Simulation summary

Calculations on an In atom (bonded to 6 O; to 5 O without the defect; 3.31 Å from the defect) at an O vacancy holding one H (charge +1; as H on metal; the missing O was bonded to 3 In; nearest metals In at 1.6 Å, In at 2.2 Å, In at 2.4 Å, In at 3.1 Å and In at 3.8 Å) in amorphous In2O3 with r²SCAN (remark: not checked against measurements; a learned potential made the glass; includes a lasting rearrangement of the glass; without the cell's charged background, about 0.2 eV higher per unit of positive charge; with the core hole its sign may differ) yield an initial-state In 1s binding energy relative to the average for indium in the defect-free film of 0.12 eV and an initial-state In 1s core-level binding energy shift relative to the same atom in the defect-free structure of 0.03 eV.
Calculations on the gas-phase reaction AsH2(OMe) → AsH2 + OMe with a collision-limit estimate on ωB97M-V//PBE0-D3(BJ) (remark: not checked against measurements) yield a log10 of an upper bound on the high-pressure rate constant in s⁻¹ at 200 °C of -11.5, a log10 of an upper bound on the high-pressure rate constant in s⁻¹ at 300 °C of -6.3 and a log10 of an upper bound on the high-pressure rate constant in s⁻¹ at 400 °C of -2.7.
Calculations on an individual Pt atom on the (111) surface of Ag with transition-state theory on r2SCAN+rVV10 (remark: this method missed its lab check on barriers; only a scale, as the barrier is under 3 kT) yield an adatom hop rate per path along the easy diffusion direction at 25 °C of 2.5e+11 s⁻¹, an adatom hop rate per path along the easy diffusion direction at 100 °C of 3.7e+11 s⁻¹, an adatom hop rate per path along the easy diffusion direction at 250 °C of 5.9e+11 s⁻¹ and an adatom hop rate per path along the easy diffusion direction at 400 °C of 7.6e+11 s⁻¹.
Calculations on Y3Zn11 in Immm (r2SCAN structure, axes a < b < c) with PBEsol yield a specific Sharvin conductance, (111) plane of 0.549 ×10¹⁵ S/m².